Calculated properties

| Crystal | Theory | Remark | Base-10 logarithm of the doping limit per cm³ |
|---|---|---|---|
| WSe2, doped with 10^18.5 cm⁻³ Nb, grown at 800 °C with anion share 0.6 and 10^−4 bar of hydrogen, annealed at 675 °C | VASP (PBEsol with hybrid band edges) | in holes, at the solubility limit | 20.59 |
| SnS–25% SnSe solid solution with 10^18.4 cm⁻³ Na doping, grown at 300 °C (anion share 1) | VASP (PBEsol with hybrid band edges) | in holes, at the solubility limit | 19.64 |
| 10^19.5 cm⁻³ Si in AlGaN with 80% Al, grown at 900 °C and Δμ(N) = −0.75 eV | VASP (PBEsol, Makov-Payne) | the most electrons that any dose of the donor gives | 18.59 |
| 4H polytype of SiC containing 10^18.8 Al dopant atoms/cm³ after growth at 1950 °C in a 10^−1 bar hydrogen ambient with anion share 0.4 | VASP (PBEsol) | hydrogen from H2 or its compound with the anion, whichever gives it the lower chemical potential; in holes, at the solubility limit | 20.34 |
| GaSe doped with zinc (10^17.9 cm⁻³) and tellurium (10^20.7 cm⁻³) at a growth temperature of 900 °C and an anion share of 0.7 | VASP (PBEsol with hybrid band edges) | in holes, at the solubility limit | 15.42 |
| Zn-doped GaAs (10^18 cm⁻³) grown at 400 °C with an anion share of 0.5 | VASP (PBEsol) | in holes, at the solubility limit | 20.11 |
| 4H-SiC with aluminum doping of 10^19.1 cm⁻³ for a growth temperature of 1800 °C and an anion share of 0.8 | Our DFT code (r²SCAN) | in holes, at the solubility limit | 19.90 |
| GaSb, doped with 10^20.12 cm⁻³ Zn, grown at 695 °C with anion share 0.9 | Our DFT code (r²SCAN) | in holes, at the solubility limit | 20.80 |